Simulation summary

When the band of the bend of OH bonded to two Hf (the lower in wavenumber of 2 such; 2 modes per cell) at the reacting site before the step O-H* + SiCl4 → O-SiCl3* + HCl on hydroxylated m-HfO2(-111) with 2.3 terminal and 2.3 bridging OH groups per nm² (1.3 nm² cell) is calculated with rev-vdW-DF2 (remark: not checked against measurements), the IR band intensity per simulation cell (electric field along the surface normal) is 49 km/mol.